Simulation summary

Compound & System & Theory & Remark & Result \\
\hline
aqueous acid–base equilibrium [HfF$_{2}$(OH)$_{2}$(H$_{2}$O)$_{2}$] ⇌ H⁺ + [HfF$_{2}$(OH)$_{3}$(H$_{2}$O)]⁻ & - & ωB97M-V/SMD//B3LYP-D4 with 12 explicit outer waters & this method missed its lab check; the method's mean absolute error on like measurements is 1.6 log units & pKa value at 25 °C 3.4; standard Gibbs free energy of reaction at 25 °C 19.2 kJ/mol \\
NH$_{3}$(ads) on clean Cu(100) & non-dissociative adsorption, θ = 0.99 nm⁻² & r²SCAN+rVV10 & - & net Bader charge of the adsorbate 0.09 e; ΔΦ -0.87 eV \\
bare a-InGaZnO$_{4}$ surface & C atom (in C6H15InN; bonded to 3 H and In) of reacted (3-dimethylaminopropyl)dimethylindium (split into C6H15InN (on O) and CH3 (on In)), coverage 0.86 × 10¹⁴ cm⁻² & r²SCAN ΔSCF on r²SCAN+rVV10 geometries & not checked against measurements; one small patch, and a learned potential made the glass; other products may be lower & core-level C 1s binding-energy shift (relative to C bonded to 3 H and In in gaseous InMe2(dmp)) 0.87 eV; initial-state part of the C 1s shift (relative to C bonded to 3 H and In in gaseous InMe2(dmp)) 1.90 eV; final-state (screening) part of the C 1s shift (relative to C bonded to 3 H and In in gaseous InMe2(dmp)) -1.03 eV \\
amorphous oxide with a metal composition of In:Ga:Zn = 4:1:1 & In atom (bonded to 5 O; 3.74 Å from the defect) at an O vacancy (charge 0; the missing O was bonded to 3 In; nearest metals In at 1.5 Å, In at 1.9 Å, In at 2.9 Å, In at 3.5 Å and In at 3.7 Å) & r2SCAN meta-GGA & such values missed their lab check, which had only other elements; a learned potential made the glass; the structure isn't a minimum in HSE06 & ¹¹⁵In NMR quadrupolar coupling parameter C_Q 155 MHz; quadrupolar asymmetry parameter η$_{Q}$ 0.72 \\